{"compound": "Rb2CaSn2Se4", "space_group": "C2/m, #12", "method": "PBEsol", "remark": "without LO-TO splitting", "maximum zone-center phonon frequency (no LO-TO splitting) [cm^-1]": 213}
{"compound": "AgCuAl", "space_group": "P21/m, #11", "method": "MACE-MPA-0 (machine-learned potential)", "remark": "without LO-TO splitting", "maximum zone-center phonon frequency (no LO-TO splitting) [cm^-1]": 275}
{"compound": "TaCoNiSi3", "space_group": "R3m, #160", "method": "MACE-MPA-0 (machine-learned potential)", "remark": "without LO-TO splitting", "maximum zone-center phonon frequency (no LO-TO splitting) [cm^-1]": 328}
{"compound": "NbNiSi", "space_group": "P4/nmm, #129", "method": "MACE-MPA-0 (machine-learned potential)", "remark": "without LO-TO splitting", "maximum zone-center phonon frequency (no LO-TO splitting) [cm^-1]": 382}
{"compound": "Hf2Co3Al", "space_group": "P63/mmc", "method": "PBEsol", "remark": "without LO-TO splitting", "maximum zone-center phonon frequency (no LO-TO splitting) [cm^-1]": 409}
{"compound": "AuCoS2", "space_group": "P63/mmc, #194", "method": "PBEsol", "remark": "without LO-TO splitting", "maximum zone-center phonon frequency (no LO-TO splitting) [cm^-1]": 439}
{"compound": "Cs2OsO2Cl4", "space_group": "I4/mmm", "method": "PBEsol", "remark": "without LO-TO splitting", "maximum zone-center phonon frequency (no LO-TO splitting) [cm^-1]": 930}
{"compound": "MnCoGe", "space_group": "P-62m, #189", "method": "r²SCAN", "remark": "doubtful: it relaxed to a cell whose proportions differ from the given one's by over 8%; without LO-TO splitting", "maximum zone-center phonon frequency (no LO-TO splitting) [cm^-1]": 297}